Calculated properties

| formula | symmetry | case | theory | theoretical bandgap [eV] |
|---|---|---|---|---|
| Ti-Co-Al compound TiCo2Al | No. 123 | - | PBEsol+DMFT | 0.00 |
| La-Ni-Pt-Al compound LaNi3PtAl6 | No. 38 | - | DFT-PBEsol | 0.00 |
| strontium copper manganese germanide (SrCuMnGe2) | No. 119 | uniaxial [001] strain of +2% | HSEsol | 0.00 |
| C4H4Cl2 | No. 2 | at a pressure of 6 GPa | vdW-DF-cx | 1.97 |